Simulation summary

* monoclinic Ba4P2ClBr [P2/m]: r2SCAN (remark: without LO-TO splitting) highest phonon wavenumber at q = 0 (without LO–TO splitting) 235 cm⁻¹
* hexagonal Nb4Cu3 [P6/mmm]: PET-MAD-S 1.6 (machine-learned potential) (remark: without LO-TO splitting) highest phonon wavenumber at q = 0 (without LO–TO splitting) 301 cm⁻¹
* In2Ga3As3Sb2 [R3m]: r2SCAN (remark: without LO-TO splitting) highest phonon wavenumber at q = 0 (without LO–TO splitting) 255 cm⁻¹
* rhombohedral In4GaPSb4 [R3m]: r2SCAN (remark: without LO-TO splitting) highest phonon wavenumber at q = 0 (without LO–TO splitting) 301 cm⁻¹
* trigonal Ga2AlP2As [P-3m1], at 6 GPa: r2SCAN (remark: without LO-TO splitting) highest phonon wavenumber at q = 0 (without LO–TO splitting) 312 cm⁻¹
* tetragonal VW2 [I4/mmm]: HISS (remark: without LO-TO splitting) highest phonon wavenumber at q = 0 (without LO–TO splitting) 338 cm⁻¹
* β-zirconium monosilicide, +1% equibiaxial strain in (010): HSE06 (remark: without LO-TO splitting) highest phonon wavenumber at q = 0 (without LO–TO splitting) 387 cm⁻¹
* monoclinic CuBTeSe [Cc]: PBE0 (remark: without LO-TO splitting) highest phonon wavenumber at q = 0 (without LO–TO splitting) 583 cm⁻¹
* tetragonal SrCa2Ga [P4/mmm]: LDA (remark: without LO-TO splitting) highest phonon wavenumber at q = 0 (without LO–TO splitting) 174 cm⁻¹
* Sc2O2Te [P-3m1]: r2SCAN (remark: without LO-TO splitting) highest phonon wavenumber at q = 0 (without LO–TO splitting) 490 cm⁻¹
* Ti3SiGe4 [Amm2], on the lattice of Sn3SiGe4: SevenNet-0 (machine-learned potential) (remark: without LO-TO splitting) highest phonon wavenumber at q = 0 (without LO–TO splitting) 350 cm⁻¹
* cubic Cd3Sn [Pm-3m]: HISS (remark: without LO-TO splitting) highest phonon wavenumber at q = 0 (without LO–TO splitting) 114 cm⁻¹
* B19 WIr [Pmma], +1.5% biaxial strain in the (100) plane: PET-OMat-S (machine-learned potential) (remark: without LO-TO splitting) highest phonon wavenumber at q = 0 (without LO–TO splitting) 175 cm⁻¹
* trigonal Ti3Mo2Si3C8 [P3m1]: PET-OMAD-S (machine-learned potential) (remark: without LO-TO splitting) highest phonon wavenumber at q = 0 (without LO–TO splitting) 786 cm⁻¹
* Ti2MoAl5 [Pmm2]: MACE-MPA-0 (machine-learned potential) (remark: without LO-TO splitting) highest phonon wavenumber at q = 0 (without LO–TO splitting) 361 cm⁻¹
* tetragonal BaAuIn3 [I4mm], +2% equibiaxial strain in (110): r2SCAN (remark: without LO-TO splitting) highest phonon wavenumber at q = 0 (without LO–TO splitting) 138 cm⁻¹